Computed values

LAK predicts that RbLaBi (space group I4/mmm, #139) has a density of states within about 0.2 eV of the Fermi energy of 0.470 states/eV per atom.

r²SCAN predicts that VBC (space group P-6m2) (+2.4% biaxial strain in the (11-20) plane) has a density of states within about 0.2 eV of the Fermi energy of 0.554 states/eV per atom and a mean carrier speed at the Fermi energy of 4.054 10⁵ m/s.